Simulation summary

At the optB88-vdW level, HfTiN2Cl2 (P2_1/m) shows a formation energy per atom of -2.02 eV atom⁻¹.